Simulation summary

Q: What does PET-OMAD-S+D3(BJ) (machine-learned potential) give for Hg2ZnSTe2 [I-4m2]?
A: The compression modulus is 54 GPa.

Task: estimate the HSE06 result for the (10-10) surface of Sn6MgBa2 [P-3m1, No. 164] (6.0-Å-thick slab) (remark: doubtful: it includes the strain energy of another functional's geometry).
Answer: γ_surf 0.40 J m⁻²